Simulation summary

crystal, case, theory, remark, result
step in which adsorbed CHC(CF3)O and adsorbed O react to give adsorbed CC(CF3)O and adsorbed OH on Ru(0001), -, RPBE//rev-vdW-DF2, -, E_act vs. separately adsorbed reactants 1.57 eV
the gas-phase ligand exchange WCl5 + SiH2Cl2 → WHCl4 + SiHCl3, -, ωB97X-D3(BJ), -, molar reaction entropy Δ_rS at T = 298 K and p = 1 bar 16.3 J/(mol K); ZPE correction to ΔH_rxn 1.0 kJ mol⁻¹
NH2- and NH-containing a-Si3N4 in a rearranged atomic configuration, "one impact of a neutral 50 eV Ar atom, incident along the normal, on a line that passes 1.12 Å from N 4.2 Å below the top and 0.41 Å from Si 5.2 Å below the top, slab at 0 K, at the moment of the greatest force on the projectile", RPBE on r2SCAN geometries, "not checked against measurements; one trajectory, not a mean; a learned potential made the glass", "E_pot − E_pot(slab at rest, projectile at ∞) 20.92 eV"
isolated neutral Cr–Ru atom pair, "lowest electronic state found, relative to the separate atoms", scalar-relativistic ωB97M-V, not checked against measurements, interaction energy ΔE_int at 2 Å -1.078 eV